[DFT-r2SCAN] a-GaZnO (Ga:Zn = 1:1), O atom (neighbours Ga at 1.85 Å (which has 4 O), Zn at 1.93 Å (3 O), Zn at 2.07 Å (4 O), Zn at 2.14 Å (4 O); 2.88 Å from the defect) at interstitial H (charge 0; as H on metal; nearest metals Zn at 1.7 Å, Zn at 1.9 Å, Ga at 3.1 Å, Zn at 3.4 Å and Ga at 3.6 Å) (remark: a learned potential made the glass; the structure isn't a minimum in HSE06; this form is never the stable one in HSE06): isotropic ¹⁷O hyperfine coupling = -13.5 MHz, principal ¹⁷O hyperfine value (smallest in size) = -3.5 MHz, principal ¹⁷O hyperfine value (middle in size) = -3.7 MHz, principal ¹⁷O hyperfine value (largest in size) = -33.2 MHz
[LAK on r²SCAN geometries] amorphous InGaZnO4 (cooled at 3 K/ps), O atom (neighbours Ga at 1.87 Å (which has 4 O), Ga at 1.95 Å (5 O), In at 2.14 Å (5 O); 2.82 Å from the defect) at an O vacancy (charge +1; the missing O was bonded to 2 In and 1 Zn; nearest metals In at 2.0 Å, In at 2.1 Å, Zn at 2.1 Å, Ga at 2.9 Å and Zn at 3.4 Å) (remark: not checked against measurements; a learned potential made the glass; this form is never the stable one in HSE06): isotropic ¹⁷O hyperfine coupling = -87.0 MHz, principal ¹⁷O hyperfine value (smallest in size) = -73.0 MHz, principal ¹⁷O hyperfine value (middle in size) = -74.0 MHz, principal ¹⁷O hyperfine value (largest in size) = -115 MHz
[HSE06 on r²SCAN geometries] amorphous multicomponent oxide with In, Ga and Zn cations in a mole ratio of 2:1:2, O atom (neighbours Ga at 1.87 Å (which has 4 O), Zn at 2.10 Å (4 O), In at 2.26 Å (5 O), In at 2.30 Å (4 O); 2.08 Å from the defect) at an O vacancy (charge +1; the missing O was bonded to 2 In and 1 Ga; nearest metals In at 1.7 Å, In at 2.1 Å, Ga at 2.1 Å, Ga at 3.2 Å and Zn at 3.4 Å) (remark: not checked against measurements; a learned potential made the glass; it may ionize in a larger cell; this form is never the stable one in HSE06): isotropic ¹⁷O hyperfine coupling = -71.6 MHz, principal ¹⁷O hyperfine value (smallest in size) = -60.2 MHz, principal ¹⁷O hyperfine value (middle in size) = -60.3 MHz, principal ¹⁷O hyperfine value (largest in size) = -94.2 MHz
[LAK on r²SCAN geometries] a-InGaO (In:Ga = 3:1), O atom (neighbours In at 2.04 Å (which has 6 O), In at 2.09 Å (5 O), In at 2.13 Å (6 O); 3.0 Å from the defect) at an O vacancy (charge +1; the missing O was bonded to 1 In and 2 Ga; nearest metals Ga at 1.7 Å, Ga at 2.2 Å, In at 2.2 Å, In at 3.2 Å and Ga at 3.2 Å) (remark: not checked against measurements; a learned potential made the glass; this form is never the stable one in HSE06): isotropic ¹⁷O hyperfine coupling = -30.6 MHz, principal ¹⁷O hyperfine value (smallest in size) = -21.6 MHz, principal ¹⁷O hyperfine value (middle in size) = -21.9 MHz, principal ¹⁷O hyperfine value (largest in size) = -48.4 MHz